Simulation summary

- palladium, (111) facet, 4.5 Å film: WC (remark: doubtful: it includes the strain energy of another functional's geometry) surface formation energy 1.63 J/m²; vs experimental value: Pd (fcc, Fm-3m): mean surface energy = 2.1 J/m²
- Ti5VC6 in C2/m, (010) facet, 13.6 Å film: r²SCAN (remark: doubtful: it includes the strain energy of another functional's geometry) surface formation energy 3.78 J/m²
- Mo4S3Se4Te in P3m1, neutral molybdenum monovacancy (site 2 of 4), 48-atom cell: HSE06 (remark: doubtful) M_tot per cell 2 μB
- PtSeTe, neutral Te vacancy (site 1 of 3) in a sheet, 36-atom cell: GGA-PBE out-of-plane distance between the outermost atoms 14.30 Å, average outward breathing displacement of the defect's nearest neighbours 0.108 Å, largest displacement magnitude among host-lattice atoms 0.187 Å
- TaNbC2 in P-6m2, (11-20) facet, 7.6 Å film: GGA-PBE WF 3.91 eV
- InAlO3 in R-3c: GGA-PBE ρ 6.112 g/cm^3, average nearest-neighbor distance ⟨dNN⟩ 1.965 Å, lattice parameter a 5.233 Å, c 13.05 Å, average nearest-neighbor distance around In (CN = 3) 2.081 Å
- GeSiO4 in Pmn2_1: r²SCAN effective mass of electrons 0.40 m₀
- Y2ScAlN4 in R3m, neutral nitrogen monovacancy (site 1 of 8), 48-atom cell: GGA-PBE average outward breathing displacement of the defect's nearest neighbours 0.067 Å, largest displacement magnitude among host-lattice atoms 0.068 Å